compound & symmetry & system & theory & remark & result \\
\hline
Sr2ZnO3 & C2/c & (001) surface, 17.7 Å film & HSE12s & - & computed E$_{g}$ (direct) 3.856 eV \\
KSnH & No. 2 & As incorporated on the Sn sublattice, substituted fraction x = 1/12 & vdW-DF-cx & doubtful: it includes the strain energy of another functional's geometry & substitution energy E$_{sub}$ 0.32 eV \\
rocksalt magnesium oxide & - & Hf incorporated on the Mg sublattice, substituted fraction x = 1/27 & BEEF-vdW & - & net μ$_{spin}$ per cell 1.926 μB; maximum local spin moment 1.159 μB \\
MgCd2HgS4 & Pm & Bi substituting for Mg, 1 in 4 & DFT (r2SCAN) & - & substitution energy E$_{sub}$ 4.17 eV \\
BaRu2O6 & Pbam & (100) surface, 12.0 Å film & DFT (r2SCAN) & - & ⟨d$_{NN}$⟩ 1.972 angstrom; film thickness t from the outermost nuclear positions 11.06 angstrom; minimum atomic pair distance r$_{min}$ 1.818 angstrom \\
Ir2Ni & I4/mmm & (001) surface, 16.2 Å film & PET-OMat-S (machine-learned potential) & - & γ$_{surf}$ 2.88 J/m² \\
Sr$_{2}$MgGa$_{3}$Sn$_{4}$ & No. 21 & - & TM & - & density of states N(E) averaged over approximately E$_{F}$ ± 0.4 eV 0.368 states/eV per atom \\
Sr$_{2}$Cu$_{3}$Al$_{6}$ & No. 189 & (10$\bar{1}$0) surface plane, t$_{film}$ = 20.1 Å & HSEsol+SOC & doubtful: it includes the strain energy of another functional's geometry & γ$_{surf}$ 0.91 J/m² \\
K4I3Cl & Pm-3m & - & LAK & - & conduction-band effective mass 0.36 m0 \\
Ba5Cr5O14 & P-3m1 & W substituting for Cr (site 3 of 3), 1 in 5 & DFT (r2SCAN) & not the ground state; doubtful & computed widest DOS gap near the Fermi level E$_{F}$ 1.139 eV; computed energy gap between occupied and unoccupied states 1.139 eV \\
Pb$_{2}$SnS$_{2}$Se & No. 1 & neutral Sn self-interstitial, 36-atom simulation cell, with respect to the elemental phases & TM & doubtful: it includes the strain energy of another functional's geometry & energy of formation 1.30 eV \\
La5As2P2Sb & C2/m & - & DFT (PBEsol) & - & avg. distance from P to its 6 NNs 3.020 angstrom; avg. distance from As to its 6 NNs 3.058 angstrom \\